Computed values

Q: What does HSEsol give for an Al substitutional on Si (AlSi) (9-fold site) in orthorhombic Zr5Si3 (space group Fmmm) (1 out of 12)?
A: The D(E) averaged from about 0.4 eV below to about 0.4 eV above E_F is 0.680 states/eV per atom.